First-principles data

At the r²SCAN level, VCrB8 (Pmmm) shows a magnetic moment of 0.00 μ_B/atom.
According to r²SCAN, Ta2AlC MAX phase (P63/mmc, #194) has a magnetic moment of 0.00 μ_B/atom.